Computed values

| Compound | Symmetry | Case | Functional | Hole eff. mass (directional harmonic avg.) [m₀] | Strain energy per atom [meV/atom] | Shear stress component [GPa] |
|---|---|---|---|---|---|---|
| HgZnS2 | P63mc | +4.5% shear strain between [1-100] and [0001] | PBEsol | 0.165 | 2.904 | 0.936 |